Computed values

WSSe/WSe<sub>2</sub> heterobilayer with AbA CbC stacking (top layer Se-W-S from the bottom up), sites lettered from the bottom, anions in capitals, strained to a common lattice | rev-vdW-DF2 with spin-orbit coupling (remark: not checked against measurements) | valence band maximum at the K point with respect to the top-surface vacuum level: -5.761 eV | share of the VBM partial charge density in layer 1 from the bottom: 99 % | share of the VBM partial charge density in layer 2 from the bottom: 1 % | E<sub>C</sub> − E<sub>vac</sub>,top at 0.55 of the Γ→K path: -4.600 eV | fraction of the CBM probability density in layer 1 from the bottom: 80 % | fraction of the CBM probability density in layer 2 from the bottom: 20 %
single-layer SnTe with the SnS-type structure, relaxed from a polar start | HSE06 on r2SCAN+rVV10 geometries (remark: not checked against measurements) | valence band maximum relative to the vacuum above (at 0.80 of the way from Γ to X): -4.304 eV | E<sub>C</sub> − E<sub>vac</sub>,top at 0.83 of the Γ→Y path: -3.205 eV
a 5-layer stack of WS2 in AbA CaC AcA CaC AcA stacking, sites lettered from the bottom, anions in capitals | optB86b-vdW (remark: not checked against measurements) | absolute VBM position (referenced to the vacuum above): -5.338 eV | conduction band minimum relative to the top vacuum level: -4.244 eV
van der Waals heterostructure of monolayer ZrSe<sub>2</sub> on polar monolayer Ga<sub>2</sub>Se<sub>3</sub> (α-In<sub>2</sub>Se<sub>3</sub> structure), 1×1 on 1×1 cells, the polar layer strained to fit, the polar layer's dipole towards ZrSe2, which lies on its fourfold side | rev-vdW-DF2 (remark: not checked against measurements; rough, as the gap is nearly or fully closed) | absolute VBM position (referenced to the vacuum above): -5.372 eV | conduction band minimum relative to the top vacuum level: -5.373 eV
AbC AbC-stacked parallel PtSe<sub>2</sub>-on-ZrS<sub>2</sub> heterobilayer, sites lettered from the bottom, anions in capitals, strained to a common lattice | LDA (remark: not checked against measurements) | absolute VBM position (referenced to the vacuum above): -5.711 eV | conduction band minimum relative to the top vacuum level: -5.501 eV
pair of identically oriented InSe monolayers stacked as AbbA BccB, at +2% biaxial strain, sites lettered from the bottom, anions in capitals | rev-vdW-DF2 with spin-orbit coupling (remark: not checked against measurements) | valence band edge E<sub>v</sub> relative to the upper vacuum level (at fractional position 0.19 along the line from Γ to K): -5.738 eV | share of the VBM partial charge density in layer 1 from the bottom: 51 % | share of the VBM partial charge density in layer 2 from the bottom: 49 % | conduction band minimum at Γ relative to the top vacuum level: -5.097 eV | fraction of the CBM probability density in layer 1 from the bottom: 47 % | fraction of the CBM probability density in layer 2 from the bottom: 53 %
single-layer Ga<sub>2</sub>Se<sub>3</sub> with an α-In<sub>2</sub>Se<sub>3</sub>-type structure, at +2% biaxial strain, relaxed from a polar start, fourfold metal below and sixfold above | PBEsol (remark: not checked against measurements) | absolute VBM position (referenced to the vacuum above): -6.165 eV | conduction band minimum relative to the top vacuum level: -5.286 eV
3-layer stack of GaS in AbbA BccB AbbA stacking, sites lettered from the bottom, anions in capitals | rev-vdW-DF2 (remark: not checked against measurements) | absolute VBM position (referenced to the vacuum above): -5.985 eV | conduction band minimum relative to the top vacuum level: -4.141 eV
antiparallel bilayer of WSi2N4 on MoSi2N4 in AbBcBbA BaAcAaB stacking, sites lettered from the bottom, anions in capitals, strained to a common lattice | optB86b-vdW (remark: not checked against measurements) | absolute VBM position (referenced to the vacuum above): -5.315 eV | conduction band minimum relative to the top vacuum level: -3.801 eV
a bilayer of WSSe (Se-W-S from the bottom) on MoSSe (Se-Mo-S from the bottom) in AbA CaC stacking, sites lettered from the bottom, anions in capitals, strained to a common lattice | r2SCAN+rVV10 (remark: not checked against measurements) | VBM at Γ relative to the vacuum level above: -5.896 eV | share of the VBM partial charge density in layer 1 from the bottom: 17 % | share of the VBM partial charge density in layer 2 from the bottom: 83 % | conduction band edge at K with respect to the vacuum level above the slab: -5.126 eV | fraction of the CBM probability density in layer 1 from the bottom: 100 % | fraction of the CBM probability density in layer 2 from the bottom: 0.00 %
parallel bilayer of ZrS2 on H-MoTe2 in AbA BcA stacking, sites lettered from the bottom, anions in capitals, strained to a common lattice | r2SCAN+rVV10 (remark: not checked against measurements; rough, as the gap is nearly or fully closed) | valence band maximum at the K point with respect to the top-surface vacuum level: -5.430 eV | share of the VBM partial charge density in layer 1 from the bottom: 100 % | share of the VBM partial charge density in layer 2 from the bottom: 0.00 % | E<sub>C</sub>(M) − E<sub>vac</sub>,top: -5.408 eV | fraction of the CBM probability density in layer 1 from the bottom: 2 % | fraction of the CBM probability density in layer 2 from the bottom: 98 %
2L HfS<sub>2</sub> with antiparallel AbC-AcB stacking order, sites lettered from the bottom, anions in capitals | LDA (remark: not checked against measurements) | absolute VBM position (referenced to the vacuum above): -6.322 eV | conduction band minimum relative to the top vacuum level: -5.448 eV
monolayer H-WTe2 on a polar monolayer of α-In2Se3, 2×2 on √3×√3 cells, rotated by 30°, the polar layer strained to fit, the polar layer's dipole towards H-WTe2, which lies on its fourfold side | HSE06 on r2SCAN+rVV10 geometries (remark: not checked against measurements) | valence band maximum relative to the vacuum above (at K in the supercell's folded zone): -5.004 eV | share of the VBM partial charge density in layer 1 from the bottom: 0.00 % | share of the VBM partial charge density in layer 2 from the bottom: 100 % | E<sub>CBM</sub> at the supercell Γ point with the upper vacuum level set to zero: -4.000 eV | fraction of the CBM probability density in layer 1 from the bottom: 92 % | fraction of the CBM probability density in layer 2 from the bottom: 8 %
antiparallel bilayer of CdI2-type ZnCl2 on H-MoTe2 in AbA CbA stacking, sites lettered from the bottom, anions in capitals, strained to a common lattice | rev-vdW-DF2 (remark: not checked against measurements) | absolute VBM position (referenced to the vacuum above): -4.965 eV | conduction band minimum relative to the top vacuum level: -3.847 eV
4-layer stack of BN in Ab Bc Cb Ba stacking, sites lettered from the bottom, anions in capitals | r2SCAN+rVV10 (remark: not checked against measurements) | valence band maximum at the K point with respect to the top-surface vacuum level: -5.853 eV | share of the VBM partial charge density in layer 1 from the bottom: 100 % | share of the VBM partial charge density in layer 2 from the bottom: 0.00 % | share of the VBM partial charge density in layer 3 from the bottom: 0.00 % | share of the VBM partial charge density in layer 4 from the bottom: 0.00 % | E<sub>C</sub>(M) − E<sub>vac</sub>,top: -1.080 eV
stack of MoSe2, MoSe2 and WSe2 (bottom to top) in AbA BcB CbC stacking, sites lettered from the bottom, anions in capitals, strained to a common lattice | rev-vdW-DF2 (remark: not checked against measurements) | absolute VBM position (referenced to the vacuum above): -5.221 eV | conduction band minimum relative to the top vacuum level: -4.198 eV